Calculated properties

formula	space group	system	theory	result	measured
orthorhombic K₃In₂Te₄	Pnnm, No. 58	-	r2SCAN	mean atomic volume 39.2 Å^3/atom	-
MgPd3Ga2	P-3m1	-	r2SCAN	mean atomic volume 14.8 Å^3/atom	-
Zr2CoNi	Fm-3m	elements: metals	r2SCAN	lowest antisite pair formation energy -0.09 eV	-
CaMgGeO4	Pnma	-	r2SCAN	formation energy from the elements -2.69 eV/atom	-
cubic Ge₃₂PoSe₃₁	Pm3̄m, No. 221	-	r2SCAN	net spin moment 0.00 μ_B/atom	-
AlGeO3	P-31m	-	HSE06	theoretical energy band gap 5.04 eV	-
tetragonal PrMg₈Zn₄	I4/mmm, No. 139	(301)-oriented surface	r2SCAN	γ_surf 1.02 J m-2	-
C2H4O2SeS	Pc	-	HSE06	theoretical minimum direct band gap 4.43 eV; theoretical band gap with SOC 4.19 eV	-
SrCa26O27	Fm-3m	-	r2SCAN0	mean atomic volume 13.8 Å^3/atom	-
tetragonal Ho₄Au₁₆H	P4/m, No. 83	spin-restricted	r2SCAN	mean atomic volume 18.1 Å^3/atom	-
defect chalcopyrite HgGa₂Se₄	-	-	DD-r2SCANH with spin-orbit coupling	theoretical energy band gap 1.98 eV	band gap 1.95 eV (defect chalcopyrite, 298 K)
orthorhombic Ba₂SiO₄	Pnma, No. 62	-	r2SCAN	Wulff shape elongation 1.02; flatness of the crystal's equilibrium form 1.16; percentage of total facet area from the dominant form in the equilibrium morphology 24 %; Wulff-shape surface energy Σγ_hkl A_hkl/ΣA_hkl 0.79 J m-2; formation energy E_f of 5 nm NPs -3.163 eV/atom; sphericity of the equilibrium crystal shape 0.937	-
monoclinic HfO₂	-	-	an optimally tuned hybrid (PBE-based)	tuned fraction of short-range exact exchange 26.7 %; second central moment of the Wannier function used in the tuning procedure 1.07 Å²	-
cubic Pb₃₁VSe₃₂	Pm3̄m, No. 221	-	r2SCAN+rVV10	ρ 8.15 g/cm^3; energy relative to competing phases 16 meV atom⁻¹; energy of cohesion 3.60 eV/atom	-
trigonal Cu₁₂SbO₄(PO₄)₃	P3m1, No. 156	-	r2SCANh	net spin moment 0.00 μ_B/atom	-
MgNi	Pm-3m	-	r2SCAN	surface energy γ of the lowest-energy face in its most stable termination 1.04 J m-2; work function Φ for the most stable facet and termination 3.34 eV	-